Calculated properties

* Re2SiGe (P21): r²SCAN (remark: doubtful: it includes the strain energy of another functional's geometry) formation energy -0.1 eV per atom